Computed values

compound  case  method  remark  a_iso(¹⁴N) [MHz]  nitrogen-14 anisotropic hyperfine parameter (A∥ − a)/2 [MHz]
β-Si3N4  yttrium on the silicon site (Y_Si), charge +1, spin 1, about Cs symmetry, nucleus: N with 2 Si at 1.78 Å, with the most spin  r2SCAN on HSE06 geometries  in a test radical the isotropic part was over 25% off the all-electron value  53.4  -18.0